* SnK2P2 (Ibam): r2SCAN+rVV10 shifted to the HSE06 gap index of refraction along a at a wavelength of 589 nm 2.52, n (E ∥ b, λ = 589 nm) 2.55, index of refraction for c-polarized light (589 nm) 2.89
* Fe4DyBaO7 (P1): r2SCAN+U shifted to the HSE06 gap 589 nm refractive index for polarization 31° off the c-axis 2.14, RI at 589 nm (vibration direction 50° from b) 2.15, index of refraction along a at a wavelength of 589 nm 2.50
* ordered Rb2CuSb0.5P0.5 (Amm2): r2SCAN+rVV10 shifted to the HSE06 gap index of refraction along a at a wavelength of 589 nm 3.13, n (E ∥ b, λ = 589 nm) 2.57, index of refraction for c-polarized light (589 nm) 2.99
* KPd2P3O12 (R-3): r2SCAN shifted to the HSE06 gap index of refraction at 589 nm for light polarized perpendicular to the c-axis 2.53, index of refraction for c-polarized light (589 nm) 2.56
* NbAlCa2O6 (C2/m): r2SCAN shifted to the HSE06 gap n (E ∥ b, λ = 589 nm) 2.07, refractive index at 589 nm for light polarized at 11° to a 2.08, 589 nm refractive index for polarization 24° off the c-axis 2.09
* C8H7ClO3 (P2_1): r2SCAN+rVV10 shifted to the HSE06 gap refractive index n for 589 nm light polarised nearly normal to the b–c plane 1.58, n (E ∥ b, λ = 589 nm) 1.84, 589 nm refractive index for polarization 5° off the c-axis 1.85
* Li3GaF6 (Pna21): r2SCAN shifted to the HSE06 gap index of refraction along a at a wavelength of 589 nm 1.41, n (E ∥ b, λ = 589 nm) 1.41, index of refraction for c-polarized light (589 nm) 1.42
* PuTbNa2Te4 (P2/m): r2SCAN+rVV10 shifted to the HSE06 gap refractive index along c* at a wavelength of 589 nm 2.65, n (E ∥ b, λ = 589 nm) 2.80, index of refraction along a at a wavelength of 589 nm 3.01
* Li2PuCl8 (C2/m): r2SCAN+rVV10 shifted to the HSE06 gap n (E ∥ b, λ = 589 nm) 1.69, refractive index at 589 nm for light polarized at 5° to a 1.73, refractive index (589 nm, nearly ⊥ ab plane) 1.96
* C13H16ClCuN3O3 (P-1): r2SCAN+rVV10 shifted to the HSE06 gap refractive index at 589 nm for light polarized at 26° to a 1.55, 589 nm refractive index for polarization 37° off the c-axis 1.86, RI at 589 nm (vibration direction 36° from b) 1.97
* Sr4PdO6 (R-3c): r2SCAN shifted to the HSE06 gap index of refraction at 589 nm for light polarized perpendicular to the c-axis 2.19, index of refraction for c-polarized light (589 nm) 2.22
* scandium orthoaluminate perovskite (Pnma): r2SCAN shifted to the HSE06 gap index of refraction along a at a wavelength of 589 nm 1.97, n (E ∥ b, λ = 589 nm) 1.93, index of refraction for c-polarized light (589 nm) 1.98